DFT results

At the hybrid DFT (HSE06) level, a single arsenic vacancy near the interface of fully strained In0.5Al0.5As on (001)-oriented In0.5Ga0.5As (distance into In0.5Al0.5As from interface 1: 2.2 Å, first coordination shell of 2 Al and 2 In) (remark: one site in one model; this method missed its lab check) shows an isotropic HFCC (27Al) of the atom with the largest spin population, charge state -2 of 283.0 MHz.